gaseous CoCl2(NMe3), name: dichloro(trimethylamine)cobalt | binary-encounter-Bethe (BEB) theory on Hartree-Fock orbitals with an ωB97M-V threshold (remark: not checked against measurements) | total cross section for ionization by electron impact at 10 eV 0.0163 Å² | total cross section for ionization by electron impact at 12 eV 0.314 Å² | total cross section for ionization by electron impact at 15 eV 2.17 Å²
gaseous As4, name: tetraarsenic | binary-encounter-Bethe (BEB) theory on G0W0 levels//ωB97X-D3(BJ) (remark: not checked against measurements) | total cross section for ionization by electron impact at 10 eV 0.823 Å² | total cross section for ionization by electron impact at 12 eV 3.37 Å² | total cross section for ionization by electron impact at 15 eV 6.85 Å² | total cross section for ionization by electron impact at 20 eV 11.2 Å² | total cross section for ionization by electron impact at 30 eV 15.9 Å² | total cross section for ionization by electron impact at 50 eV 17.9 Å²